DFT results

(11-20)-oriented AlIn3N3P surface [P3m1], 7.1 Å film by CHGNet 0.3.0 (machine-learned potential) → surface energy σ 0.37 J m-2
(1 1 0)-oriented TeTi2 surface [I4/mmm], 12.3 Å film by PBEsol → WF 3.70 eV
BaPtZn [P-6m2], (11-20) surface, 17.5 Å film by MS1 → density of states within about 0.2 eV of the Fermi energy 0.361 states/eV per atom
ordered Nb2W0.5Mo0.5 [P2/m] by PBEsol → density of states within about 0.4 eV of the Fermi energy 0.928 states/eV per atom
(0 0 1)-oriented Cu4Pd4Pt surface [I4/mmm], 7.4 Å film by HSEsol (remark: doubtful: it includes the strain energy of another functional's geometry) → surface energy σ 1.74 J m-2
Sn3SiO8 [P3m1] by MACE-MPA-0 (machine-learned potential) → mean atomic volume 26.1 Å³ per atom
Cu2Ge [P4/nmm], neutral copper on the germanium site (CuGe), 24-atom cell by BEEF-vdW → density of states within about 0.4 eV of the Fermi energy 0.349 states/eV per atom
AuCaZn3, slab model of the (100) surface, about 8 Å thick by optB88-vdW (remark: doubtful) → density of states within about 0.2 eV of the Fermi energy 0.491 states/eV per atom
PS3Sc8Te3 [R-3m], neutral nitrogen in an interstitial position (N_{i}), 30-atom cell, from the pure elements by OFR2 (remark: doubtful: it includes the strain energy of another functional's geometry) → defect formation enthalpy ΔH_f -1.75 eV
CaMgGe [P4/nmm] by PET-OMat-S+D3(BJ) (machine-learned potential) → ΔH_f -0.59 eV atom⁻¹
(10-11)-oriented N2SeZr2 surface [P63/mmc], 12.2 Å film by HISS → electron affinity 4.23 eV
La2PTe [Pmmn] by HSE03 → calculated band gap 0.00 eV
CuNb16Pt [Cmmm] by SCAN+rVV10 → density of states within about 0.4 eV of the Fermi energy 0.939 states/eV per atom
Al8Hf3Sc [P3m1], tin substitutional on aluminum (SnAl) (site 3 of 4), 1 in 24 by MACE-MPA-0 (machine-learned potential) → ΔE_sub 1.06 eV
NiTi2, slab model of the (101) surface, about 14 Å thick ({310} on the underlying cubic axes), with Zr for the outermost Ti by PBEsol → average nearest-neighbour interatomic distance 2.565 Å, geometric thickness (center to center of the outermost atoms) 13.42 Å, nearest-neighbour distance from a substitution site to the rest of the slab 2.678 Å
CaScZnGa [F-43m], (110) surface, 12.2 Å film by LDA (remark: doubtful: it includes the strain energy of another functional's geometry) → surface energy σ 1.18 J m-2
(11-20)-oriented AuBa2P surface [R-3m], 18.5 Å film by r2SCAN → calculated band gap 0.61 eV
Mn4PbSc4Si3 [I4mm] by r2SCAN → mean atomic volume 18.4 Å³ per atom
TiZn [P4/mmm], (101) surface, 18.0 Å film by PBEsol → calculated band gap 0.00 eV
Co4Rh4W [Cm] by r2SCAN+rVV10 → magnetic moment 1.00 μ_B/atom
AlCoNi [I41md] by mBEEF → density of states within about 0.4 eV of the Fermi energy 0.526 states/eV per atom, spin polarisation near the Fermi level -19.40 %, largest atomic spin magnetic moment 1.685 Bohr magnetons
GeS2O8 [C2/m], N substituting for O (site 2 of 3), 1 in 24 by rVV10 → ΔE_sub 4.95 eV
(10-10)-oriented PtScY surface [P-62m], 6.1 Å film by HSE06 (remark: doubtful: it includes the strain energy of another functional's geometry) → surface energy σ 1.33 J m-2
Al3As6In4Sb [Cm], zinc substitutional on indium (ZnIn) (site 1 of 4), 1 in 12 by r2SCAN+rVV10 (remark: doubtful: it includes the strain energy of another functional's geometry) → ΔE_sub 0.64 eV